We ran r2SCAN+U on cesium neptunate (I4/mmm) and found that its density is 6.57 g/cm³ and its energy above competing phases is -101 meV/atom.

We ran r2SCAN+U on VFeCoO₄ (P4₁) and found that its spin-phonon shift at Γ is 38 cm⁻¹ and its lowest optical vibration at Γ in either order is 123 cm⁻¹.